Calculated properties

Calculations on Ru3SrNaAs3 [P4/nmm, tetragonal] with r2SCAN+rVV10 yield a formation energy from the elements of -0.65 eV atom⁻¹.
Calculations on ZrAlTe2 [P-3m1, trigonal] with r2SCAN yield a formation energy from the elements of -0.48 eV atom⁻¹.
With r2SCAN+rVV10, we obtain for Zr2N [I41/amd, tetragonal] a formation energy from the elements of -1.42 eV atom⁻¹.
With r2SCAN+U, we obtain for Sr8Cu4NO32As7 [Pm, monoclinic] a formation energy from the elements of -2.02 eV atom⁻¹.
Calculations on Zn15Mg7YLiN16 [P3m1, trigonal] with r2SCANh yield a formation energy from the elements of -0.41 eV atom⁻¹.
Calculations on La3InS6 [P21212] with r2SCAN yield a formation energy from the elements of -2.09 eV atom⁻¹.
With r2SCAN, we obtain for Al2PtRuLa2 [Pmc21, orthorhombic] a formation energy from the elements of -0.81 eV atom⁻¹.
Calculations on Na3Li3Nb2F12 [Ia-3d] with r2SCAN yield a formation energy from the elements of -3.06 eV atom⁻¹.